At the HSE level, WGd2O6 (space group P212121, no. 19) shows a calculated energy gap of 5.0 eV.